Q: What does DFT (LDA) give for a (001) slab of IrAg2Zn8 (No. 71) (11.3 Å slab)?
A: The work function Φ is 4.02 eV.